{"formula": "amorphous Na2Si2O5", "case": "reaction Na-O + NH3 → Na-NH2 + H-O of one molecule with one Na-O bond, at one 2.24 Å bond picked as typical, with the attacked Na bonded to 5 O, and the leaving O to 1 Si and 3 Na at angles of 86°, 116° and 120° to the bond, with the molecule beside it, before it reacts", "xc": "r2SCAN+rVV10", "remark": "a learned potential made the glass; other bonds change too", "r(Na_attacked–O_leaving) [Å]": 2.30, "Na–N_mol distance at the attacked Na [Å]": 2.54, "distance of the transferred hydrogen atom from the molecule's nitrogen atom [Å]": 1.03, "d(O_leaving–H_transferred) [Å]": 1.83}